Simulation summary

formula  space group  functional  magnetisation μ0M [T]  electron spin polarisation at εF [%]
IrLa4Si  P2_1/m, No. 11  r²SCAN  0.043  9